PET-MAD-S 1.6+D3(BJ) (machine-learned potential) run on SrBiBS4 [C2/m], (110) surface, 11.2 Å film (remark: doubtful: the cell, or its vacuum, may be too small for this result) finished: surface formation energy = 0.50 J/m^2